First-principles data

compound	space group	system	theory	remark	result
RbK3SeTe4	Imm2	(001) biaxial strain, ε = -0.5%	DFT (PBE)	doubtful	distance from Rb to its farthest first-shell neighbor 3.752 Å
CaRbBr2I	Pmma	-2.4% [001] uniaxial strain	DFT (PBE)	-	distance from Rb to its farthest first-shell neighbor 4.288 Å; avg. transverse strain εT 0.765 %